Computed values

Within GFN1-xTB (tight binding), orthorhombic Mo3 S8 W1 in Imm2, No. 44 (+2% biaxial strain in the (010) plane) is found to have a hole mass (harmonic mean over directions) of 1.173 m_e.
orthorhombic Be1 Cd1 F4 in Cmmm, No. 65 was studied in PBE+U, where its hole mass (harmonic mean over directions) equals 1.587 m_e.
CrPCl in P3m1 was studied in rev-vdW-DF2 (remark: doubtful), where its hole mass (harmonic mean over directions) equals 3.266 m_e.
Within DFT-PBE, rock-salt KBr (at 1 GPa) is found to have a hole mass (harmonic mean over directions) of 1.258 m_e.
Within DFT-PBE, monoclinic Al1 Ga2 N4 Sc1 in Pm, No. 6 (remark: doubtful) is found to have a hole mass (harmonic mean over directions) of 0.601 m_e.
Within DFT-r2SCAN, ZrGeO4 in I-4m2 is found to have a hole mass (harmonic mean over directions) of 5.319 m_e.
Within DFT-r2SCAN, a 2D slab of Pt1 S6 Ti1 Zr1 (+0.75% biaxial strain in its plane) is found to have a hole mass (harmonic mean over directions) of 0.474 m_e, an energy relative to the unstrained cell of 0.874 meV/atom and a mean in-plane stress, positive in tension of 0.628 N/m.
rhombohedral Ag1 Al1 O2 in R3m, No. 160 was studied in DFT-PBE (remark: doubtful), where its hole mass (harmonic mean over directions) equals 1.387 m_e.
Within revPBE, trigonal Ba1 Mg4 P4 Sr1 in P-3m1, No. 164 is found to have a hole mass (harmonic mean over directions) of 0.352 m_e.
tetragonal As1 Ga5 P4 in I-4, No. 82 was studied in DFT-PBEsol, where its hole mass (harmonic mean over directions) equals 0.183 m_e, its shear modulus (Hill average) equals 51.05 GPa, its Young's modulus (Hill average) equals 126.7 GPa, its elastic constant C11 equals 139.8 GPa and its elastic constant C12 equals 47.36 GPa.
AgLi2F3 in I4/mmm was studied in DFT-PBEsol, where its hole mass (harmonic mean over directions) equals 1.112 m_e.
Within DFT (LDA), Sn2ZrTiO6 in Pmm2 (remark: doubtful) is found to have a hole mass (harmonic mean over directions) of 0.472 m_e.
hexagonal In2 S1 Se1 in P-6m2, No. 187 was studied in PBE+D3, where its hole mass (harmonic mean over directions) equals 0.171 m_e, its shear modulus (Hill average) equals 15.02 GPa, its Young's modulus (Hill average) equals 38.59 GPa, its elastic constant C11 equals 66.87 GPa and its elastic constant C12 equals 22.55 GPa.
Mg2SbCl in P3m1 was studied in DFT-PBEsol (remark: doubtful), where its hole mass (harmonic mean over directions) equals 0.247 m_e.
α-quartz SiO2 in P3221 (-0.5% biaxial strain in the (0001) plane) was studied in DFT-r2SCAN (remark: doubtful: the differences between the cells may be largely numerical noise or rounding), where its hole mass (harmonic mean over directions) equals 3.229 m_e.
SnSiGe2O8 in P-1 was studied in DFT-PBEsol, where its hole mass (harmonic mean over directions) equals 1.430 m_e.
trigonal Al1 Ga2 In3 N6 in P3m1, No. 156 (+4.5% shear strain between [11-20] and [1-100]) was studied in DFT-PBE, where its hole mass (harmonic mean over directions) equals 0.248 m_e.
SnSSe in Cm (-2% uniaxial strain along [010]) was studied in PBE+D3(BJ), where its hole mass (harmonic mean over directions) equals 0.517 m_e.
trigonal Al2 Lu1 O6 Sc1 in P-3m1, No. 164 was studied in DFT-r2SCAN, where its hole mass (harmonic mean over directions) equals 1.167 m_e.
phenacite-type Ge₃N₄ (+2.4% biaxial strain in the (0001) plane, other dimensions held) was studied in WC (remark: doubtful), where its hole mass (harmonic mean over directions) equals 3.295 m_e.
Within revTPSS, Al2CS in P3m1 (remark: doubtful) is found to have a hole mass (harmonic mean over directions) of 0.518 m_e.
Within revPBE, Sc2InGaO6 in R3 (-3% uniaxial strain along [0001]) is found to have a hole mass (harmonic mean over directions) of 1.553 m_e.
Within DFT-PBE, anatase-type SnO₂ (-4.5% biaxial strain in the (100) plane, other dimensions held) (remark: doubtful) is found to have a hole mass (harmonic mean over directions) of 2.461 m_e.
Within PBE+D3(BJ), rhombohedral As1 Li1 O3 in R3m, No. 160 is found to have a hole mass (harmonic mean over directions) of 1.972 m_e.
rhombohedral Hf1 O4 Sn1 in R-3m, No. 166 was studied in DFT-PBEsol, where its hole mass (harmonic mean over directions) equals 1.107 m_e.
Within PBE+D3, monoclinic As4 Cu6 K3 Na3 in Cm, No. 8 (-1.5% biaxial strain in the (001) plane) is found to have a hole mass (harmonic mean over directions) of 0.433 m_e.
Within DFT-PBE, HfTiO4 in P21/c (+6.75% shear strain between [001] and [010]) is found to have a hole mass (harmonic mean over directions) of 3.074 m_e, an energy relative to the unstrained cell of 28.68 meV/atom and a shear stress of 11.55 GPa.
orthorhombic O8 Ti1 Zr3 in Amm2, No. 38 (at 4 GPa) was studied in DFT-PBEsol (remark: doubtful), where its hole mass (harmonic mean over directions) equals 1.663 m_e.
Within r²SCAN+rVV10, 2H-YCuO2 in P63/mmc (remark: doubtful) is found to have a hole mass (harmonic mean over directions) of 3.663 m_e.
tetragonal C5 Ge1 Si4 in I-4m2, No. 119 (+2.4% uniaxial strain along [110]) was studied in DFT (LDA) (remark: doubtful), where its hole mass (harmonic mean over directions) equals 0.481 m_e.
Within DFT-PBEsol, Au2ZnSiS4 in I-42m (at 2 GPa) is found to have a hole mass (harmonic mean over directions) of 0.199 m_e.
Mg4TeSSe2 in Pm was studied in DFT-PBEsol, where its hole mass (harmonic mean over directions) equals 0.505 m_e.